monoclinic BaSr₂Ag₃O₆ in #12 by r2SCAN+rVV10 (remark: doubtful: it includes the strain energy of another functional's geometry) => enthalpy of mixing ΔH_mix from the P4/mmm end members SrAgO₂ and BaAgO₂ 7.325 meV per atom